First-principles data

According to rev-vdW-DF2, Co(CO)3(NO)* → Co(CO)2(NO)* + CO* on Si/CoSi2(111) (Si-terminated substrate, 16.1 added Si/nm²) (1.12 nm² cell) has a breaking Co-C bond distance at the TS of 3.13 Å, an imaginary frequency of the transition state (magnitude, rigid slab) of 40 cm-1, a net charge on the adsorbate at the saddle point (Bader partitioning) of -2.06 e and a zero-point energy correction to the forward activation energy of -0.05 eV.